crystal  case  method  remark  ΔE_rxn (separated reactants → adsorbed products) [eV]
clean (0001) surface of ruthenium  reaction HfCl4 → HfCl3* + Cl* at a full inhibitor layer of 1,2,4-triazole (bound by triazole → C2H3N3*; 3.8 per nm²), less one molecule per cell,, 1.57 nm² cell  optB88-vdW//r2SCAN+rVV10  not checked against measurements; the inhibitors move aside, over an unknown barrier  -2.66